Computed values

a perovskite BaTiO3/BaSnO3 (110) superlattice (alternating layers 1 and 1 cation planes thick, mechanically free) was studied in DFT (PBEsol) (remark: not checked against measurements), where its excess energy over a mechanical mixture of 0.5 perovskite BaTiO3 and 0.5 perovskite BaSnO3 equals -22.2 meV per formula unit.